DFT results

At the PBEsol+SOC level, NiAs-type VS in P63/mmc shows a density of electronic states g(E) within roughly 0.2 eV on either side of the Fermi level of 0.784 states/eV per atom.